First-principles data

At the mBEEF level, V5MnSi2 (space group P-4m2, no. 115) (uniaxially strained by -0.75% along [001]) shows a density of states within about 0.2 eV of the Fermi level of 0.634 states/eV per atom.